## Re on Ru's site in amorphous Ru50Ti50, mean over sites
RPBE on r²SCAN geometries results
remark: not checked against measurements; a learned potential made the glass; sites were chosen for an easy hop of the host's atom
impurity–vacancy binding energy with a neighboring V_Ru (positive values mean attraction): -0.04 eV
migration barrier into a neighboring Ru vacancy: 0.69 eV